Calculated properties

The reaction NH3(g) → NH2* + H* (dissociative adsorption; NH2 goes to the B atom and H to the N atom) at two bonded surface atoms (bare B and bare N) on clean (10-10) face of GaN (surface cell area 1.32 nm²) was studied in r²SCAN+rVV10, where its interatomic distance of the newly created N-B bond in the reaction product equals 1.49 Å and its interatomic distance of the newly created H-N bond in the reaction product equals 1.02 Å.